orthorhombic AcZn₂AlSi [Imm2, #44] by DFT (r2SCAN) -> reflectance (450 nm) 60 %, reflectance (550 nm) 54 %, reflectance (633 nm) 53 %, reflectance (650 nm) 53 %